Computed values

Task: estimate the PBEsol (partly with r2SCAN force constants) + T-matrix and Boltzmann transport result for an arsenic interstitial defect in 2H-AlN (neutral defect, S = 1/2, directionally averaged) (remark: the same calculation in r2SCAN missed its lab check; leaves out scattering by the defect's spin or reorientation).
Answer: critical defect concentration for a 10% drop in κL at 300 K 1.6e+18 cm⁻³ and critical defect concentration for a 50% drop in κL at 300 K 2.8e+19 cm⁻³

Task: estimate the r2SCAN + T-matrix and Boltzmann transport result for indium-site nickel in bixbyite In2O3 (S6-symmetric In site, charge -1, 2 unpaired electrons, free-carrier scattering excluded) (remark: this method missed its lab check on dopants that give free carriers; the defect's scattering is probably a little low; leaves out scattering by the defect's spin or reorientation).
Answer: critical defect concentration for a 10% drop in κL at 300 K 3.1e+20 cm⁻³

Q: What does r2SCAN + T-matrix and Boltzmann transport give for an aluminum interstitial defect in wurtzite ZnO (q = +3, without phonon-carrier scattering, orientational average) (remark: this method missed its lab check on dopants that give free carriers; the defect's scattering is probably a little low; rough, as an atom is too loosely held to be harmonic; its structure depends on the supercell's size)?
A: The critical defect concentration for a 10% drop in κL at 300 K is 4e+18 cm⁻³ and the critical defect concentration for a 50% drop in κL at 300 K is 6e+19 cm⁻³.

Task: estimate the HSE06 (partly with r2SCAN force constants) + T-matrix and Boltzmann transport result for beryllium-site gallium in wurtzite BeO (q = -1, without phonon-carrier scattering, orientational average) (remark: the same calculation in r2SCAN missed its lab check on dopants that give free carriers; the defect's scattering is probably a little low).
Answer: critical defect concentration for a 10% drop in κL at 300 K 3.3e+18 cm⁻³ and critical defect concentration for a 50% drop in κL at 300 K 3.8e+19 cm⁻³